Simulation summary

Crystal, Symmetry, Case, Theory, Mean transverse strain ε_trans [%]
trigonal La2YAl3O9, No. 164, uniaxially strained by +0.8% along [11-20], DFT-r2SCAN, -0.168
Ga2AlAs3, I-4m2, +1% uniaxial strain along [110], DFT-PBE, -0.302